## CH adsorbed on the Al-terminated Al3Ti(110) surface pre-covered by 10.7 N nm⁻², 1.4 nm² cell
rev-vdW-DF2 results
remark: the surface itself rearranges; the layer rearranges into a higher form than its reference, and a lower one may exist
nearest surface Ti distance from adsorbate C: 2.02 Å
nearest surface Al distance from adsorbate C: 2.04 Å
length of the C–H bond in the adsorbed state: 1.11 Å